Calculated properties

monoclinic LaYO3 (lanthanum yttrium oxide) in P21/m, (010)-oriented surface, 3.8 Å thick by DFT-LDA (remark: doubtful: it includes the strain energy of another functional's geometry) -> surface energy 1.15 J/m2
orthorhombic HfZrO4 (HZO) in Pmmn, (100)-oriented surface, 7.2 Å thick by rev-vdW-DF2 (remark: doubtful: it includes the strain energy of another functional's geometry) -> surface energy 1.29 J/m2
orthorhombic AlInN2 (010) in Pmc21, 5.8 Å thick by MACE-MPA-0 (machine-learned potential) -> surface energy 1.38 J/m2
monoclinic MoW6 (110) in C2/m, 13.0 Å thick by r2SCAN meta-GGA (remark: doubtful: it includes the strain energy of another functional's geometry) -> surface energy 3.74 J/m2
rutile tin dioxide (100) in P42/mnm, 7.2 Å thick by DFT (PBE) -> surface energy 1.08 J/m2
pyrite iron disulfide (001), 10.7 Å thick by DFT (PBE) (remark: doubtful: it includes the strain energy of another functional's geometry) -> surface energy 1.28 J/m2
cubic MgO (magnesium oxide) in F-43m, (110)-oriented surface, 9.8 Å thick by r2SCAN+D4 (remark: doubtful: it includes the strain energy of another functional's geometry) -> surface energy 1.55 J/m2; vs lab value: MgO (Fm-3m): mean surface energy 1.2 J/m² (approximate experimental value)
monoclinic AlGaInN3 (100) in P21, 14.7 Å thick by SevenNet-l3i5 (machine-learned potential) -> surface energy 1.41 J/m2